Simulation summary

The Sn_Al defect (site 4 of 4) in Ca-Mg-Al compound CaMg3Al8 (space group P3m1, No. 156) (1 of 24 replaced) was studied in BEEF-vdW (remark: doubtful: it includes the strain energy of another functional's geometry), where its substitution energy equals 0.43 eV.